Calculated properties

| crystal | space group | case | method | remark | result |
|---|---|---|---|---|---|
| CN2Nb2W | #38 | strained +4.5% in shear between [010] and [001] | PET-OMat-S (machine-learned potential) | - | energy relative to the unstrained cell 13.55 meV/atom; shear stress 8.977 GPa |
| GaIO6Pb | #149 | -0.5% biaxial strain parallel to (0001) | r2SCAN | - | energy relative to the unstrained cell 0.583 meV/atom; mean in-plane stress, positive in tension -1.353 GPa |
| MgHgSe2 | I-42d | -2% uniaxial strain along [001] | LDA | - | energy relative to the unstrained cell 0.706 meV/atom; uniaxial stress, positive in tension -0.395 GPa |
| CdZn3O4 | R3m | -2.4% biaxial strain in the (11-20) plane, other dimensions held | HSE06 | doubtful: two programs disagree under PBEsol | energy relative to the unstrained cell 14.63 meV/atom |
| AcLi2NaP2 | #164 | -4.5% biaxial strain parallel to (0001) | MACE-MPA-0 (machine-learned potential) | - | energy relative to the unstrained cell 29.31 meV/atom; mean in-plane stress, positive in tension -5.155 GPa |
| LaO4Y | #1 | +3% biaxial strain parallel to (010) | r2SCAN | - | energy relative to the unstrained cell 14.10 meV/atom; mean in-plane stress, positive in tension 5.072 GPa |
| L12 Fe3Pt | #221 | +3% (111) biaxial strain, out-of-plane dimension fixed | MEAM (force field) | - | energy relative to the unstrained cell 29.69 meV/atom; mean in-plane stress, positive in tension 11.55 GPa |
| La4O4Se3 | #38 | -2.4% biaxial strain parallel to (010) | PET-MAD-S 1.6 (machine-learned potential) | - | energy relative to the unstrained cell 10.82 meV/atom; mean in-plane stress, positive in tension -3.560 GPa |